First-principles data

1. amorphous phase of In-Ga-Zn-O with 2:3:1 cation stoichiometry, Zn atom (bonded to 5 O; 3.92 Å from the defect) at an O vacancy with one H 6.0 Å away (charge -1; as H on metal; the missing O was bonded to 1 In and 2 Ga; the metals nearest to the vacant site are In at 2.0 Å, Zn at 2.3 Å, Ga at 2.5 Å, Ga at 3.0 Å and In at 3.1 Å): LAK on r2SCAN geometries (remark: such values missed their lab check; a learned potential made the glass; it may ionize in a larger cell; metals trap two of the electrons, and in HSE06 such forms are almost never as stable as charge +1; the sign means little, as η is near 1) C_Q (e²qQ/h) of ⁶⁷Zn -24.9 MHz
2. Hf0.5Zr0.5O2 in the polar orthorhombic Pca2_1 structure with Gd replacing 6.25% and Si replacing 3.12% of the cations, charge-balanced by vacancies on 1.56% of the O sites, fully relaxed Zr15Hf14Gd2SiO63 supercell, one special quasi-random structure: PBEsol mean static dielectric constant at fixed strain 25.8, static dielectric constant along the long a axis at fixed strain 21.7, static dielectric constant along b at fixed strain 27.4, static dielectric constant parallel to the polarization axis c at constant strain 28.1
3. amorphous In-Ga-Zn oxide (In:Ga:Zn = 4:1:1), In atom (bonded to 6 O at 2.15 to 2.25 Å), defect-free, quenched sample 7: LAK on r2SCAN geometries (remark: such values missed their lab check, which had only other elements; a learned potential made the glass) C_Q(¹¹⁵In) 165 MHz
4. amorphous phase of In-Ga-Zn-O with 3:2:1 cation stoichiometry, In atom (bonded to 6 O at 2.06 to 2.51 Å), pristine structure from quench run 5: r2SCAN with semicore states (remark: such values missed their lab check, which had only other elements; a learned potential made the glass) C_Q(¹¹⁵In) -235 MHz
5. acetylacetone (enol) adsorbed on InP(100)-(2×2), ending in P dimers with one H each, coverage 0.72 per nm², intact: rev-vdW-DF2//r2SCAN+rVV10 (remark: not checked against measurements) adsorption energy (negative if bound) -0.74 eV
6. diffusion of the O self-interstitial along the (110) twin boundary in monoclinic HfO2, Q = -2: DD-PBE0 (remark: the same calculation in r2SCAN missed its lab check; no finite-size charge correction) Em along [001] 0.50 eV, in-plane diffusion barrier normal to [001] 0.90 eV, lowest-direction migration energy relative to bulk 0.26 eV
7. reaction TaH3Cp2(g) + 2 SiCl4(g) + 25/6 H2(g) → TaSi2(s) + 10/3 CH3CCH(g) + 8 HCl(g): ωB97M-V with measured sublimation enthalpies and rev-vdW-DF2's formation energy of the solid (remark: this method missed its lab check) enthalpy change of the reaction at 298 K 9.50 eV
8. BCl3 on the fully Ge–Cl terminated Ge(111) surface, not dissociated, surface concentration 0.80E14 cm-2: r2SCAN+rVV10 (remark: not checked against measurements) adsorption energy (negative if bound) -0.28 eV
9. single Ag adatom at a close-packed step of Ir(100): transition-state theory on PBEsol with r2SCAN+rVV10's prefactor (remark: the same calculation in r2SCAN+rVV10 missed its lab check on barriers) step-down hop rate per path at 25 °C 1.3 s⁻¹, step-down hop rate per path at 100 °C 370 s⁻¹, step-down hop rate per path at 250 °C 240000 s⁻¹, step-down hop rate per path at 400 °C 8.8e+06 s⁻¹
10. a free-standing (101) film of 5 cation layers cut from tetragonal (P42/nmc) Hf0.5Zr0.5O2, indexed on a 3.6 × 3.6 × 5.2 Å cell, Hf and Zr in alternate planes, with 3 HCl taken up on each face per 45 Å² cell: LDA on r2SCAN+rVV10 geometries (remark: not checked against measurements; it may have no barrier to the lower form; only metastable) E_form from bulk monoclinic P21/c and free molecular HCl at 0 K 4.8 meV per cation
11. a-InGaZnO4, O vacancy holding one H (charge 0; as H on metal; the missing O was bonded to 3 In; nearest metals In at 2.0 Å, In at 2.2 Å, In at 2.3 Å, Zn at 3.1 Å and In at 3.1 Å): LAK on r2SCAN geometries (remark: not checked against measurements; a learned potential made the glass; the structure isn't a minimum in HSE06; it may ionize in a larger cell; this form is never the stable one in HSE06) root-mean-square width of the entire electron spin resonance spectrum arising from indium, gallium and hydrogen hyperfine interactions 258.9 mT, rms EPR linewidth ΔB_rms (whole pattern, In, Ga and H hyperfine structure, top-contributing nucleus left out) 73.6 mT, PR_spin (fraction of cell, ≈170 atoms) 0.055
12. TiC [Fm-3m], Sb on Ti's site: r2SCAN (remark: not checked against measurements) Sb impurity formation energy, referenced to bulk Sb and bulk Ti 7.05 eV